formula  system  functional  remark  result
W_Ir defect 0.6 Å beneath the Si-terminated (011) surface of IrSi  indices refer to a cell with b < a < c  r2SCAN+rVV10 on rescaled rev-vdW-DF2 geometries  the same calculation in rev-vdW-DF2 missed its lab check on pure metals  substitution energy of W for Ir relative to bulk W and bulk Ir 2.28 eV; solute segregation energy (zero at the corresponding site 3.5 Å deep, negative where this site is more stable) 0.47 eV
C54-TiSi<sub>2</sub>(111) slab with one Mo atom substituted at the Ti site 1.0 Å below its Si-terminated surface  c > b > a cell setting  rev-vdW-DF2  this method missed its lab check on pure metals; the clean surface is partly reconstructed  substitution energy of Mo for Ti relative to bulk Mo and bulk Ti 0.37 eV; solute segregation energy (zero at the corresponding site 4.7 Å deep, negative where this site is more stable) -0.02 eV
Cu(111) with one top-layer Cu atom replaced by Si  -  RPBE on rescaled rev-vdW-DF2 geometries  the same calculation in rev-vdW-DF2 missed its lab check on pure metals  substitution energy of Si for Cu relative to bulk Si and bulk Cu -0.46 eV; solute segregation energy (zero at the corresponding site 4.1 Å deep, negative where this site is more stable) -0.23 eV
Ni/Si-terminated NiSi(111) slab with Sn substituted for one of its top-layer Si atoms  indices refer to a cell with b < a < c  RPBE on rescaled rev-vdW-DF2 geometries  the same calculation in rev-vdW-DF2 missed its lab check on pure metals  Sn-for-Si substitution energy vs. α-Sn(s) and Si(s) -0.31 eV; solute segregation energy (zero at the corresponding site 4.9 Å deep, negative where this site is more stable) -1.58 eV
substitutional Cu on one Si site 0.4 Å below the Si-terminated TaSi<sub>2</sub>(10-12) surface  -  BEEF-vdW on rescaled rev-vdW-DF2 geometries  the same calculation in rev-vdW-DF2 missed its lab check on pure metals  substitution energy of Cu for Si relative to bulk Cu and bulk Si 1.12 eV; solute segregation energy (zero at the corresponding site 4.2 Å deep, negative where this site is more stable) -0.22 eV
Sn_Ni substitutional defect 4.4 Å beneath the Ni-terminated (100) surface of δ-Ni<sub>2</sub>Si  indices refer to a cell with b < a < c  BEEF-vdW on rescaled rev-vdW-DF2 geometries  the same calculation in rev-vdW-DF2 missed its lab check on pure metals; the clean slab may be magnetic  substitution energy (Sn taken from solid α-Sn, Ni returned to ferromagnetic solid Ni) 3.09 eV
B_Rh defect 1.8 Å below the Rh(100) surface  off-site relaxation of B  RPBE on rescaled rev-vdW-DF2 geometries  the same calculation in rev-vdW-DF2 missed its lab check on pure metals  reaction energy of B-for-Rh substitution by BH<sub>3</sub> gas, with 3/2 H<sub>2</sub>(g) and solid Rh as by-products -0.69 eV; solute segregation energy (zero at the corresponding site 3.7 Å deep, negative where this site is more stable) -0.95 eV
Si substituting for one Al atom at a depth of 2.1 Å in Al/Co-terminated CoAl(110)  -  rev-vdW-DF2  this method missed its lab check on pure metals  substitution energy of Si for Al relative to bulk Si and bulk Al -0.31 eV; solute segregation energy (zero at the corresponding site 4.1 Å deep, negative where this site is more stable) -0.24 eV
B_Nb defect 1.2 Å beneath the Si-terminated (10-12) surface of NbSi<sub>2</sub>  off-site relaxation of B  rev-vdW-DF2  this method missed its lab check on pure metals; metastable, as the impurity lies lower away from the site  reaction energy of B-for-Nb substitution by BH<sub>3</sub> gas, with 3/2 H<sub>2</sub>(g) and solid Nb as by-products 2.23 eV
P in place of one Si atom 0.5 Å below the Si-terminated tetragonal WSi2(112) surface  -  r2SCAN+rVV10 on rescaled rev-vdW-DF2 geometries  the same calculation in rev-vdW-DF2 missed its lab check on pure metals  reaction energy of P-for-Si substitution by PH<sub>3</sub> gas, with 3/2 H<sub>2</sub>(g) and solid Si as by-products -0.61 eV; solute segregation energy (zero at the corresponding site 4.4 Å deep, negative where this site is more stable) -0.55 eV
Si_Mo defect 2.1 Å below the Mo(110) surface  -  r2SCAN+rVV10 on rescaled rev-vdW-DF2 geometries  the same calculation in rev-vdW-DF2 missed its lab check on pure metals  substitution energy of Si for Mo relative to bulk Si and bulk Mo -0.37 eV; solute segregation energy (zero at the corresponding site 4.4 Å deep, negative where this site is more stable) 0.12 eV
Ti in place of one Si atom 2.7 Å below the Si-terminated hexagonal MoSi2(10-11) surface  -  r2SCAN+rVV10 on rescaled rev-vdW-DF2 geometries  the same calculation in rev-vdW-DF2 missed its lab check on pure metals  substitution energy of Ti for Si relative to bulk Ti and bulk Si 0.16 eV; solute segregation energy (zero at the corresponding site 4.5 Å deep, negative where this site is more stable) -0.35 eV
Pt(111) with one top-layer Pt atom replaced by Cu  -  r2SCAN+rVV10 on rescaled rev-vdW-DF2 geometries  the same calculation in rev-vdW-DF2 missed its lab check on pure metals  substitution energy of Cu for Pt relative to bulk Cu and bulk Pt -0.15 eV; solute segregation energy (zero at the corresponding site 4.6 Å deep, negative where this site is more stable) 0.47 eV
substitutional Al at the Si site 3.8 Å below the Co/Si-terminated CoSi<sub>2</sub>(110) surface  -  r2SCAN+rVV10 on rescaled rev-vdW-DF2 geometries  the same calculation in rev-vdW-DF2 missed its lab check on pure metals  substitution energy of Al for Si relative to bulk Al and bulk Si 0.16 eV
substitutional gallium impurity on a host site 0.8 Å below the stepped (10-15) face of ruthenium  -  BEEF-vdW on rescaled rev-vdW-DF2 geometries  the same calculation in rev-vdW-DF2 missed its lab check on pure metals  reaction energy of Ga-for-Ru substitution by GaH<sub>3</sub> gas, with 3/2 H<sub>2</sub>(g) and solid Ru as by-products -2.68 eV; solute segregation energy (zero at the corresponding site 3.9 Å deep, negative where this site is more stable) -1.18 eV
Nb_Ni defect 3.8 Å beneath the Si-terminated (111) surface of NiSi<sub>2</sub>  -  RPBE on rescaled rev-vdW-DF2 geometries  the same calculation in rev-vdW-DF2 missed its lab check on pure metals; a whole plane shifted sideways, so it may depend on the slab's size  substitution energy of Nb for Ni relative to solid Nb and ferromagnetic bulk Ni 2.30 eV
substitutional silicon impurity on a host site 2.2 Å below the stepped (211) face of iridium  -  RPBE on rescaled rev-vdW-DF2 geometries  the same calculation in rev-vdW-DF2 missed its lab check on pure metals  substitution energy of Si for Ir relative to bulk Si and bulk Ir -0.79 eV; solute segregation energy (zero at the corresponding site 4.6 Å deep, negative where this site is more stable) -0.55 eV
substitutional Cu on one Al site 4.0 Å below the Al-terminated Al<sub>3</sub>Ta(110) surface  -  BEEF-vdW on rescaled rev-vdW-DF2 geometries  the same calculation in rev-vdW-DF2 missed its lab check on pure metals  substitution energy of Cu for Al relative to bulk Cu and bulk Al 0.65 eV
F substituting for one Al atom at a depth of 2.1 Å in Al/Ru-terminated RuAl(110)  -  rev-vdW-DF2  this method missed its lab check on pure metals  E<sub>f</sub>(F_Al) vs. HF(g) − 0.5 H<sub>2</sub>(g) and solid Al 5.40 eV; solute segregation energy (zero at the corresponding site 4.2 Å deep, negative where this site is more stable) -0.26 eV
Ta substituting for one Co atom at a depth of 4.3 Å in Co/Si-terminated CoSi(100)  -  RPBE on rescaled rev-vdW-DF2 geometries  the same calculation in rev-vdW-DF2 missed its lab check on pure metals; the clean slab may be magnetic  substitution energy of Ta for Co relative to solid Ta and ferromagnetic bulk Co 2.48 eV
Cl in place of one Al atom 4.0 Å below the Al-terminated Al3Ti(110) surface  -  BEEF-vdW on rescaled rev-vdW-DF2 geometries  the same calculation in rev-vdW-DF2 missed its lab check on pure metals  E<sub>f</sub>(Cl_Al) vs. HCl(g) − 0.5 H<sub>2</sub>(g) and solid Al 1.87 eV
Hf in place of one Ni atom 2.1 Å below the Al/Ni-terminated NiAl(110) surface  -  rev-vdW-DF2  this method missed its lab check on pure metals  substitution energy of Hf for Ni relative to solid Hf and ferromagnetic bulk Ni 1.90 eV; solute segregation energy (zero at the corresponding site 4.2 Å deep, negative where this site is more stable) -0.58 eV